When Si on V's site in ilmenite-type CuVO3 (R-3) is calculated with r2SCAN with HSE06 band edges, the (0/−1) charge transition level above the VBM is 0.10 eV and the (0/−1) charge transition level below the CBM is 1.35 eV.
When the point defect Cl_Se in AgBi2Se3Cl (P2_1/m, no. 11) (2e (0.2, 0.25, 0.66)) is calculated with HSE06 hybrid DFT, the (+1/0) charge transition level above the VBM is 1.10 eV and the (+1/0) charge transition level below the CBM is 0.00 eV.
We ran HSE06 hybrid DFT on the point defect V_O in LiAlSi2O6 (C2/c, no. 15) (frac. coords [0.13, 0.27, 0.7], Wyckoff symbol 8f) (remark: further charges may be stable) and found that its (+2/0) charge transition level above the VBM is 3.86 eV and its (+2/0) charge transition level below the CBM is 3.68 eV.
We ran r2SCAN+rVV10 with HSE06 band edges on the point defect V_S in Hg3CdS4 (I-42m, no. 121) (remark: further charges may be stable) and found that its (+2/0) charge transition level above the VBM is 0.71 eV and its (+2/0) charge transition level below the CBM is 0.10 eV.